Computed values

r²SCAN gives intermetallic MnAgZn3 [Cmcm, #63] a stiffness matrix element C44 of 59.5 GPa, a stiffness matrix element C55 of 48.8 GPa and a stiffness matrix element C66 of 38.5 GPa.

r²SCAN predicts that Ag4OF3 [C2/m] has an Ag 4d partial density of states at the Fermi level per eV per Ag atom of 0.33, an O 2p partial density of states at the Fermi level per eV per O atom of 0.90 and a F 2p partial density of states at the Fermi level per eV per F atom of 0.093.